Calculations on Gd₂PbO₂ [No. 139] with r2SCAN meta-GGA yield a density of 8.63 g/cm³, an energy above competing phases of -19 meV/atom, a cohesive energy of 6.02 eV/atom and a states at Fermi level of 0.29 per eV per atom.